r²SCAN+rVV10 predicts that Sb<sub>6</sub>O<sub>5</sub>F<sub>8</sub> (#1) has a bulk over shear modulus of 2.29, a longitudinal sound speed of 2.41 km/s, a transverse sound speed of 1.27 km/s, a mean sound speed of 1.42 km/s, a Debye temperature of 164 K and a minimum lattice thermal conductivity of 0.42 W/(m K).